a free-standing (010) film of 6 cation layers cut from polar orthorhombic (Pca21) ZrO2, polar axis c, with 2 NH3 taken up on each face per 27 Å² cell
functional: PBEsol on r²SCAN+rVV10 geometries
remark: not checked against measurements
surface formation energy (mean of both faces, relative to the crystal and free NH3 at 0 K): 0.31 J m⁻²
total energy referenced to the bulk monoclinic (P21/c) crystal and isolated NH3 molecules at T = 0 K: 138.5 meV per cation

a free-standing (110) film of 4 cation layers cut from polar orthorhombic (Pca21) HfO2, polar axis c, bare
functional: HSE06 on r²SCAN+rVV10 geometries
remark: not checked against measurements; it may have no barrier to the lower form; only metastable
surface formation energy (mean of both faces): 1.58 J m⁻²
ΔE_tot w.r.t. the bulk P21/c phase: 974.1 meV per cation
magnitude of the vacuum-level offset between the two faces: 0.00 eV